Simulation summary

With rev-vdW-DF2, we obtain for a layer of adsorbed CO on the Al/Cu-terminated (101) facet of θ-CuAl₂ (surface cell area 1.41 nm²) (remark: not checked against measurements; the surface itself rearranges; at best metastable in rev-vdW-DF2) a mean adsorption energy per adsorbate (negative if bound) (14.9 per nm²) of -0.57 eV.
With r2SCAN+rVV10//rev-vdW-DF2, we obtain for an adlayer of NH3 on Al-terminated NiAl(100) (1.0 nm² cell) (remark: not checked against measurements) a mean adsorption energy per adsorbate (negative if bound) (1.0 per nm²) of -1.43 eV, a mean adsorption energy per adsorbate (negative if bound) (2.0 per nm²) of -1.41 eV, a mean adsorption energy per adsorbate (negative if bound) (3.0 per nm²) of -1.38 eV, a mean adsorption energy per adsorbate (negative if bound) (4.0 per nm²) of -1.30 eV, a mean adsorption energy per adsorbate (negative if bound) (5.0 per nm²) of -1.16 eV and a mean adsorption energy per adsorbate (negative if bound) (6.0 per nm²) of -1.09 eV.
With r2SCAN+rVV10//rev-vdW-DF2, we obtain for NH₃* on Al/Ru-terminated RuAl(110) (surface cell area 1.01 nm²) (remark: not checked against measurements; at best metastable in rev-vdW-DF2; the slab's lower magnetic state isn't used) a mean adsorption energy per adsorbate (negative if bound) (6.9 per nm²) of -0.70 eV.
With RPBE//rev-vdW-DF2, we obtain for C₂H₄(ads) on Rh(100) (surface cell area 1.16 nm²) a mean adsorption energy per adsorbate (negative if bound) (6.0 per nm²) of -0.18 eV and a mean adsorption energy per adsorbate (negative if bound) (6.9 per nm²) of 0.10 eV.